rev-vdW-DF2 predicts that the reaction IrCp(CO)2* → IrCp(CO)* + CO* on Ir(100) (remark: this method missed its lab check; an adsorbate's ring lies on the surface, and has nearly left its metal; it probably has a faster way to split; no saddle, as the path falls straight to the products) has a proposed-path barrier height above the adsorbed initial state of 0.11 eV.
optB88-vdW//rev-vdW-DF2 gives the reaction AlH2(Me-amd)* → AlH2* + Me-amd* on Al-terminated Ni2Al3(10-11) (Me-amd: N,N'-dimethylacetamidinate) (remark: the same calculation in rev-vdW-DF2 missed its lab check; the barrier may be far too high, as the path may not begin at the reactant's lowest pose; no saddle, as the path falls straight to the products) a proposed-path barrier height above the adsorbed initial state of 0.63 eV and an energy of the highest point on the proposed path relative to the gas-phase reactant of -2.38 eV.
rev-vdW-DF2 predicts that the reaction AlH(Cp)* → AlH* + (Cp)* on Al-terminated NiAl(100) (remark: this method missed its lab check; an adsorbate's ring lies on the surface, and has nearly left its metal; the barrier may be far too high, as the path may not begin at the reactant's lowest pose; no saddle, as the path falls straight to the products) has a proposed-path barrier height above the adsorbed initial state of 0.58 eV.
r²SCAN+rVV10//rev-vdW-DF2 predicts that *Ru(CO)4 → *Ru(CO)3 + *CO on Ru(0001) (CO precoverage 3.9 nm⁻²) (lateral cell area: 1.02 nm²) (remark: the same calculation in rev-vdW-DF2 missed its lab check on clean surfaces' barriers; a ligand is bound by another atom than usual; an adsorbed state may be short-lived; the barrier may be far too high, as the top wasn't joined to the reactant; no saddle, as the path falls straight to the products) has a proposed-path barrier height above the adsorbed initial state of 0.41 eV.
r²SCAN+rVV10//rev-vdW-DF2 predicts that Al–CH3CH(CH2)CH3 bond cleavage in Al(CH3CH(CH2)CH3)(Cp)*, giving Al(Cp)* and CH3CH(CH2)CH3*, on Al-terminated Al3Ti(110) (remark: the same calculation in rev-vdW-DF2 missed its lab check; no saddle, as the path falls straight to the products) has a proposed-path barrier height above the adsorbed initial state of 0.18 eV.
r²SCAN+rVV10//rev-vdW-DF2 gives Co(CO)3(NO)* → Co(CO)2(NO)* + CO* on H-precovered (12.8 nm⁻²) Co/Si-terminated CoSi(100) (lateral cell area: 1.17 nm²) (remark: the same calculation in rev-vdW-DF2 missed its lab check on clean surfaces' barriers; the layer rearranges into a higher form than its reference, and a lower one may exist; an adsorbed state may be short-lived; it may split as it lands; the barrier may be far too high, as the top wasn't joined to the reactant; no saddle, as the path falls straight to the products; the slab's lower magnetic state isn't used) a proposed-path barrier height above the adsorbed initial state of 0.24 eV.
optB88-vdW//rev-vdW-DF2 gives dissociation of adsorbed cyclo[C(CH3)N(CH3)SiHN(CH3)] into cyclo[C(CH3)N(CH3)SiN(CH3)]* and H* on Ni(111) (remark: the same calculation in rev-vdW-DF2 missed its lab check; the barrier may be far too high, as the top wasn't joined to the reactant; no saddle, as the path falls straight to the products) a proposed-path barrier height above the adsorbed initial state of 0.34 eV.
rev-vdW-DF2 predicts that the reaction Al(CH3)3* → Al(CH3)2* + CH3* on the Al/Co termination of CoAl(110) precovered by PF3 at 3.3 per nm² (lateral cell area: 0.91 nm²) (remark: this method missed its lab check on clean surfaces' barriers; it may split as it lands; no saddle, as the path falls straight to the products; DFT didn't follow the whole path) has a proposed-path barrier height above the adsorbed initial state of 0.19 eV.
optB88-vdW//rev-vdW-DF2 predicts that the reaction SiH3CH3* → SiH2CH3* + H* on Si-terminated NbSi2(10-12) precovered with 7.8 CH3O per nm² (lateral cell area: 1.53 nm²) (remark: the same calculation in rev-vdW-DF2 missed its lab check on clean surfaces' barriers; the surface itself rearranges; an adsorbed state may be short-lived; the layer rearranges into a higher form than its reference, and a lower one may exist; the barrier may be far too high, as the top wasn't joined to the reactant; no saddle, as the path falls straight to the products) has a proposed-path barrier height above the adsorbed initial state of 1.30 eV and a highest energy on the proposed pathway, referenced to products adsorbed on separate slabs of 0.60 eV.
optB88-vdW//rev-vdW-DF2 gives the reaction Sc(Me-amd)Cp2* → Sc(cyclo[CCHCHCHCH])(Me-amd)(Cp)* + H* on Al/Sc-terminated Al3Sc(111) precovered with 10.3 Sc per nm² (2.03 nm² cell, Me-amd: N,N'-dimethylacetamidinate) (remark: the same calculation in rev-vdW-DF2 missed its lab check on clean surfaces' barriers; the program warned about an electronic state; an adsorbate's ring lies on the surface, and has nearly left its metal; an adsorbed state may be short-lived; it may split as it lands; the barrier may be far too high, as the path may not begin at the reactant's lowest pose; the surface itself rearranges; the barrier may be far too high, as the top wasn't joined to the reactant; no saddle, as the path falls straight to the products) a proposed-path barrier height above the adsorbed initial state of 0.41 eV.
r²SCAN+rVV10//rev-vdW-DF2 predicts that the reaction Al(C2H5)2(EtCp)* → Al(C2H5)2* + (EtCp)* on Al-terminated RuAl(100) (remark: the same calculation in rev-vdW-DF2 missed its lab check; an adsorbate's ring lies on the surface, and has nearly left its metal; no saddle, and the path may rise further) has a proposed-path barrier height above the adsorbed initial state of 0.16 eV.
rev-vdW-DF2 predicts that Co(CO)4* → Co(CO)3* + CO* on Si-terminated CoSi2(111) with 3.6 CO nm⁻² preadsorbed (lateral cell area: 1.12 nm²) (remark: this method missed its lab check on clean surfaces' barriers; the barrier may be far too high, as the top wasn't joined to the reactant; no saddle, as the path falls straight to the products) has a proposed-path barrier height above the adsorbed initial state of 0.43 eV and an energy of the highest point on the proposed path relative to the gas-phase reactant of -1.30 eV.
optB88-vdW//rev-vdW-DF2 predicts that the surface reaction Si2H6_ad → SiH3SiH2_ad + H_ad on Si-terminated Mo3Si(110) in the presence of 8.9 coadsorbed Cl per nm² (lateral cell area: 1.35 nm²) (remark: the same calculation in rev-vdW-DF2 missed its lab check on clean surfaces' barriers; an adsorbed state may be short-lived; the layer rearranges into a higher form than its reference, and a lower one may exist; no saddle, and the path may rise further) has a proposed-path barrier height above the adsorbed initial state of 1.24 eV.
RPBE//rev-vdW-DF2 predicts that the reaction AlH(CH3)2* → AlH(CH3)* + CH3* on Al/Cu-terminated η2-CuAl(001) (axes b < c < a) (remark: no saddle was found on the path) has a proposed-path barrier height above the adsorbed initial state of 0.09 eV and an energy of the highest point on the proposed path relative to the gas-phase reactant of -0.93 eV.
optB88-vdW//rev-vdW-DF2 predicts that the splitting of surface-bound SiBrI into surface-bound SiI and one bromine adatom on the molybdenum/silicon-terminated (110) face of tetragonal MoSi2 (remark: the same calculation in rev-vdW-DF2 missed its lab check; no saddle, as the path falls straight to the products) has a proposed-path barrier height above the adsorbed initial state of 0.02 eV.
r²SCAN+rVV10//rev-vdW-DF2 predicts that the reaction Mo(N(CH3)2)4(NH3)* = Mo(N(CH3)2)4* + NH3* on the β-Mo2N(001) surface terminated by Mo/N (remark: the same calculation in rev-vdW-DF2 missed its lab check; may include the slab's own magnetism; the barrier may be far too high, as the path may not begin at the reactant's lowest pose; no saddle, as the path falls straight to the products; further bonds break past the saddle) has a proposed-path barrier height above the adsorbed initial state of 0.54 eV.